Formula & Symmetry & System & Theory & Remark & Mean electron effective mass [electron masses] \\
\hline
GaAlN₂ & P3m1, No. 156 & +1.6% biaxial strain in the (0001) plane, other dimensions held & r²SCAN & - & 0.26 \\
Y₂SSe₂ & P6̄m2, No. 187 & - & GGA-PBE & doubtful & 0.84 \\
α-cristobalite-like CO₂ & - & -2.4% biaxial strain in the (001) plane & LDA & - & 0.84 \\
Pb₆S₃SeTe₂ & P3m1, No. 156 & - & GGA-PBEsol & - & 0.25 \\
CdZn2S2Te & Imm2 & - & GGA-PBEsol & - & 0.09 \\
CdI₂ & - & freestanding sheet & LDA & - & 0.47 \\
Mg₇ZnO₈ & P2/m, No. 10 & at 4.5 GPa & PBE+D3(BJ) & - & 0.34 \\
InS & - & sheet, +1.5% uniaxial strain in its plane, at right angles to a shortest lattice vector & PBE+SOC & - & 0.24 \\
Sc₃In₂N₅ & R3̄m, No. 166 & - & vdW-DF-C09 & - & 0.37 \\
GeSi₇C₈ & R3m, No. 160 & - & GGA-PBE & - & 0.49 \\
BiTaC2 & P63mc & on the lattice of BiVC2 & PBE+D3(BJ) & - & 0.47 \\
CdHgPCl & Pmm2, No. 25 & - & PBE+D3(BJ) & - & 0.17 \\
K3RbNa4Se4 & P-43m & - & GGA-PBE & - & 0.28 \\
Mg₃Al₂SnO₈ & Cm, No. 8 & - & r2SCAN+D3(BJ) & - & 0.37 \\
ZrO2 & P42/nmc & -4.5% biaxial strain in the (100) plane, other dimensions held & RPBE & - & 0.78 \\
AsI₃ & R3̄, No. 148 & at 2 GPa & r2SCAN+D3(BJ) & doubtful & 0.44 \\
K₂NaScF₆ & P4/mmm, No. 123 & +0.8% biaxial strain in the (110) plane & LDA & doubtful & 4.28 \\
InGaAl₂N₄ & Pm, No. 6 & +2% biaxial strain in the (001) plane & WC & - & 0.19 \\
β-P₄S₅ & - & -0.75% uniaxial strain along [001] & rev-vdW-DF2 & doubtful & 0.81 \\
Sr3Al3Si2TaO14 & P321 & - & GGA-PBE & - & 1.32 \\
Cs₂CdHgCl₆ & Fm3̄m, No. 225 & - & PBE+SOC & - & 0.19 \\
Sr₂HfPbO₆ & Fm3̄m, No. 225 & at 4.5 GPa & GGA-PBEsol & - & 0.33 \\
SnSiSe₄ & C2, No. 5 & -1.5% biaxial strain in the (010) plane & GGA-PBEsol & - & 0.35 \\
GeF₂ & Pnma, No. 62 & - & LDA & - & 0.99 \\
SnSi₅ & P2₁/m, No. 11 & +2% biaxial strain in the (001) plane & GGA-PBEsol & doubtful: the gap is so narrow that the bands may be inverted & 0.31 \\
Ga₅Al₃P₄As₄ & Cm, No. 8 & - & r²SCAN & doubtful & 0.37 \\
Sr₂ZrTiO₆ & Amm2, No. 38 & - & LDA & doubtful & 2.19 \\
W3MoO12 & I4mm & -1% biaxial strain in the (001) plane & GGA-PBEsol & doubtful & 0.23 \\
GeTe & - & sheet & r²SCAN & doubtful & 0.14 \\
Ga2SeS & - & sheet, -1% biaxial strain in its plane & LDA & - & 0.46 \\
Pb₂HfTiO₆ & P4mm, No. 99 & - & PW91 & doubtful & 0.99 \\
Ga₃AlN₄ & R3̄m, No. 166 & +1.5% biaxial strain in the (0001) plane, other dimensions held & GGA-PBE & - & 0.25 \\